1. tetragonal CuIr (P4/mmm), (1 1 0) surface, 15.0 Å thick film: r2SCAN meta-GGA workfunction 5.20 eV
2. hexagonal PtSrAs (P63/mmc), (11-20) surface, 6.5 Å thick film: DFT (PBE) workfunction 3.61 eV
3. Sn2SSe (R-3m), (11-20) surface, 6.2 Å film: optB86b-vdW workfunction 4.24 eV
4. NiPdSi2, film with its surfaces parallel to the (010) planes, thickness ≈ 12 Å, indices referred to the ordered cell: PW91 workfunction 4.33 eV
5. fluorite-type CoSi2, (1 1 1) surface, 12.2 Å thick film: DFT (PBE) workfunction 5.03 eV [experimental value: CoSi2 (Fm-3m): work function 4.55 eV (polycrystal)]
6. IrO2, film with its surfaces parallel to the (100) planes, ~11 Å thick: DFT (PBE) workfunction 6.08 eV
7. Ni3Al4 (C2/m), (001) surface, 9.1 Å film: DFT (PBE) workfunction 4.45 eV
8. hexagonal MnSb (P63/mmc), (10-10) surface, 6.9 Å thick film: DFT (PBEsol) workfunction 4.72 eV